Computed values

According to r²SCAN, Mn$_{8}$Co$_{13}$Sb$_{8}$ (F$\bar{4}$3m, #216) has a magnetic moment per atom of 1.44 μB/atom.
At the r2SCAN+rVV10 level, CsTaNiAs₂ (I4̄m2) shows a magnetic moment per atom of 0.00 μB/atom.
At the r²SCAN level, WP$_{2}$O$_{7}$ (I$\bar{4}$2d, #122) shows a magnetic moment per atom of 0.00 μB/atom.
According to r²SCAN, MoSeS (P$\bar{6}$m2, #187) has a magnetic moment per atom of 0.00 μB/atom.
At the HSE06+D3 level, CaIn(OH)S$_{2}$ (P$\bar{3}$m1, #164) shows a magnetic moment per atom of 0.00 μB/atom.
According to r²SCAN, ZrPd$_{5}$Si (P4/mmm, #123) has a magnetic moment per atom of 0.00 μB/atom.
At the r²SCAN level, Sr$_{3}$PtSn$_{2}$O$_{9}$ (P2$_{1}$/c, #14) shows a magnetic moment per atom of 0.00 μB/atom.
According to r²SCAN, CaGd$_{2}$O$_{3}$ (I4/mmm, #139) has a magnetic moment per atom of 0.00 μB/atom.
According to r²SCAN, NaCuZnTe$_{2}$ (P3m1, #156) has a magnetic moment per atom of 0.00 μB/atom.
According to r²SCAN, TiZnGa$_{2}$ (Pmma, #51) has a magnetic moment per atom of 0.00 μB/atom.
At the GGA-PBEsol level, AcSi2 (P6/mmm) shows a magnetic moment per atom of 0.00 μB/atom.
At the r2SCAN+rVV10 level, Na$_{6}$O$_{2}$IBr (Fm$\bar{3}$m, #225) shows a magnetic moment per atom of 0.00 μB/atom.
At the r²SCAN level, Mg$_{5}$InSb$_{4}$ (P$\bar{3}$m1, #164) shows a magnetic moment per atom of 0.00 μB/atom.
At the r²SCAN level, K$_{2}$LiAgP$_{2}$O$_{7}$ (C222$_{1}$, #20) shows a magnetic moment per atom of 0.00 μB/atom.
According to r2SCAN+D4, LaTa2W2O11ClF (P21/m) (remark: the magnetic order is undecided) has a magnetic moment per atom of 0.03 μB/atom.
At the HSE level, LiBa$_{2}$AgTe$_{2}$F$_{2}$ (P$\bar{4}$m2, #115) shows a magnetic moment per atom of 0.00 μB/atom.
At the r²SCAN level, ordered NiSn$_{0.5}$Ge$_{0.5}$ (Pmmn, #59) shows a magnetic moment per atom of 0.00 μB/atom.
According to r²SCAN, Mo$_{3}$B$_{2}$ (P4/mbm, #127) has a magnetic moment per atom of 0.00 μB/atom.
According to r²SCAN, LuAsO3 (Pnma) has a magnetic moment per atom of 0.00 μB/atom.
At the r2SCAN+rVV10 level, AgCuGa$_{2}$Te$_{2}$Se$_{2}$ (C2, #5) shows a magnetic moment per atom of 0.00 μB/atom.
According to r²SCAN, RbBaZrTaO$_{6}$ (Cmcm, #63) has a magnetic moment per atom of 0.00 μB/atom.
According to r²SCAN, WFeAl2Si2 (Pmma) has a magnetic moment per atom of 0.00 μB/atom.
According to r2SCAN+rVV10, Ta$_{2}$Si (I4/mcm, #140) has a magnetic moment per atom of 0.00 μB/atom.
According to OFR2, CaNiN (P42/mmc) has a magnetic moment per atom of 0.00 μB/atom.